Computed values

Task: estimate the HSE06 result for nitrogen substituting for oxygen complexed with a missing indium atom in bixbyite In$_{2}$O$_{3}$ (space group Ia$\bar{3}$) (charge +1, spin 1/2, on the In site with 6 O at a mean 2.19 Å, about C1 symmetry, nucleus: In with 6 O at 2.15 to 2.33 Å, 3.49 Å from the atom with the most spin) (remark: this charge is never the stable one; the isotropic part lacks core polarization).
Answer: ¹¹⁵In isotropic hyperfine constant 18.7 MHz and anisotropic ¹¹⁵In hyperfine interaction constant b (A∥ = a + 2b) 1.90 MHz